DFT results

The band of the antisymmetric deformation of CH3 bonded to N (the lower in wavenumber of 2 such; 2 modes per cell) at the reacting site before the step NMe2* → MeN=CH2* + H* (earlier: NMe2 is adsorbed alone) on bare Mo(110) surface (1.1 nm² surface cell) was studied in GGA-PBEsol (remark: not checked against measurements), where its infrared band strength per cell for out-of-plane polarisation equals 0.0 km/mol.
The band of the rock of BH2 bonded to Si (one mode per cell) at the reacting site after the step BH3(g) → BH2* + H* (at the two atoms of one dimer (bare Si and bare Si)) on clean Si0.5Ge0.5(001)-(2×1) surface (2.5 nm² surface cell) was studied in rev-vdW-DF2 (remark: not checked against measurements; the product may have lower forms), where its infrared band strength per cell for out-of-plane polarisation equals 0.0 km/mol.
The band of the rock of CH2 bonded to C and N (mixed with the rock of CH3 bonded to C; the lower in wavenumber of 2 such; 2 modes per cell) at the reacting site after the step O-SiMe3* + SiH2(NEt2)2 → O-SiH2(NEt2)* + SiMe3(NEt2) (earlier: SiMe3(NMe2) binds at O-H and loses NMe2 as HNMe2) on α-cristobalite SiO2(101) with 4.9 single silanols per nm² (1.6 nm² cell) was studied in rev-vdW-DF2 (remark: not checked against measurements; the product may have lower forms), where its infrared band strength per cell for out-of-plane polarisation equals 4.0 km/mol.
Within rev-vdW-DF2, the band of the symmetric Cu-O stretch of O bonded to three Cu (mixed with the antisymmetric Ru-O stretch of O bonded to three Cu and Ru; one mode per cell) at the reacting site after the step RuO4 → RuO3* + O* on bare Cu(111) surface (0.9 nm² surface cell) (remark: not checked against measurements; the product may have lower forms) is found to have an infrared band strength per cell for out-of-plane polarisation of 2.7 km/mol.
The band of the umbrella of CH3 bonded to C (one mode per cell) at the reacting site after the step Si-H* + Ru(EtCp)(dmpd) → Si-Ru(EtCp)* + Hdmpd (dmpd = 2,4-dimethylpentadienyl) on H–Si(100)(2×1) with one Si–H bond per dimer atom (1.2 nm² surface cell) was studied in rev-vdW-DF2 (remark: not checked against measurements; the product may have lower forms), where its infrared band strength per cell for out-of-plane polarisation equals 0.5 km/mol.
Within r2SCAN+rVV10, the band of the antisymmetric Mo-F stretch of F bonded to Mo and Ru (mixed with the Ru-F stretch of F bonded to Mo and Ru; skeletal bend at Mo bonded to five F and three Ru; the lower in wavenumber of 2 such; one mode per cell) at the reacting site after the step MoF6 → MoF5* + F* on bare Ru(0001) (1.0 nm² cell) (remark: not checked against measurements; the product may have lower forms) is found to have an infrared band strength per cell for out-of-plane polarisation of 1.4 km/mol.
Within GGA-PBEsol, the band of the bend of OH bonded to Ga (one mode per cell) at the reacting site after the step O-SnMe3* + H2O → O-SnMe2(OH)* + CH4 (earlier: SnMe4 binds at O-H and loses Me as CH4) on amorphous InGaZnO4 with 6.9 OH/nm² (1.2 nm² surface cell) (remark: not checked against measurements; one small patch, and a learned potential made the glass; another conformer than in r2SCAN+rVV10; the product may have lower forms; rough, from few k-points) is found to have an integrated IR absorption intensity per cell, summed over both in-plane polarisations of 130 km/mol.
Within r2SCAN+rVV10, the band of the Al-O stretch of OH bonded to two Al (3 modes per cell) at the reacting site after the step O-H* + HfI4 → O-HfI3* + HI on hydroxylated α-Al2O3(0001), with 15.3 bridging OH per nm² (1.4 nm² cell) (remark: not checked against measurements; the product may have lower forms; less sure, as it couples to atoms that were held) is found to have an infrared band strength per cell for out-of-plane polarisation of 27 km/mol.
The band of the symmetric C-H stretch of CH2 bonded to C and S (one mode per cell) at the reacting site after the step EtSH → SEt* + H* (EtSH dissociates at a bond to H) on bare W(110) surface (1.1 nm² surface cell) was studied in r2SCAN+rVV10 (remark: not checked against measurements; the product may have lower forms), where its infrared band strength per cell for out-of-plane polarisation equals 1.4 km/mol.
The band of the symmetric N-H stretch of NH2 bonded to Si (one mode per cell) at the reacting site after the step N-H* + Hf(NMe2)4 → N-Hf(NMe2)3* + HNMe2 on β-phase Si3N4 (10-10) surface with areal densities of 4.5 NH2/nm² and 4.5 NH/nm² (1.3 nm² surface cell) was studied in r2SCAN+rVV10 (remark: not checked against measurements; the product may have lower forms), where its infrared band strength per cell for out-of-plane polarisation equals 3.7 km/mol.
Within r2SCAN+rVV10, the band of the Al-N stretch of NH2 bonded to Al (4 modes per cell) at the reacting site after the step N-H* + N-Hf(NH2)3* → (N)2Hf(NH2)2* + NH3 (earlier: HfCl4 binds at N-H and loses Cl as HCl, then NH3 replaces the grafted group's Cl with NH2, releasing HCl (three times)) on AlN(10-10) with 1 ML NH2 atop surface Al and 1 ML H atop surface N (one per site) (0.9 nm² surface cell) (remark: not checked against measurements; the product may have lower forms) is found to have an infrared band strength per cell for out-of-plane polarisation of 57 km/mol.
Within GGA-PBEsol, the band of the antisymmetric C-H stretch of CH3 bonded to N (the highest in wavenumber of 3 such; 2 modes per cell) at the reacting site after the step SiMe2(NMe2)2 → SiMe2(NMe2)* + NMe2* on clean (-111) facet of m-HfO2 (1.3 nm² surface cell) (remark: not checked against measurements; the product may have lower forms) is found to have an infrared band strength per cell for out-of-plane polarisation of 3.8 km/mol.
Within GGA-PBEsol, the band of the symmetric C-H stretch of CH3 bonded to N (5 modes per cell) at the reacting site after the step Hf(NMe2)4 → Hf(NMe2)3* + NMe2* on clean germanium (100) surface with p(2×2) dimer buckling (1.3 nm² surface cell) (remark: not checked against measurements; another conformer than in r2SCAN+rVV10; the product may have lower forms; rough, from few k-points) is found to have an integrated IR absorption intensity per cell, summed over both in-plane polarisations of 450 km/mol.
The band of the symmetric Mo-Cl stretch of Cl bonded to Mo (one mode per cell) at the reacting site after the step MoO2Cl2 → MoOCl2* + O* on bare Pt(111) surface (1.1 nm² surface cell) was studied in r2SCAN+rVV10 (remark: not checked against measurements; the product may have lower forms), where its infrared band strength per cell for out-of-plane polarisation equals 21 km/mol.
Within r2SCAN+rVV10, the band of the O-H stretch of OH bonded to Hf and two Zr (one mode per cell) at the reacting site after the step O-H* + O-HfCl3* → (O)2HfCl2* + HCl (earlier: HfCl4 binds at O-H and loses Cl as HCl) on OH-terminated monoclinic ZrO2(-111) (4.5 bridging OH nm⁻²) (1.3 nm² surface cell) (remark: not checked against measurements; the product may have lower forms) is found to have an infrared band strength per cell for out-of-plane polarisation of 8.1 km/mol.